Q: What does PBEsol give for NbO₅Ta (P1̄)?
A: The density is 7.003 g/cm^3, the mean nearest-neighbour (NN) spacing is 1.878 angstrom, the unit-cell parameter a is 4.877 angstrom, the cell parameter along the b axis is 5.535 angstrom, the unit-cell edge length c is 6.846 angstrom and the Nb–neighbour distance averaged over the 6 closest atoms is 2.004 angstrom.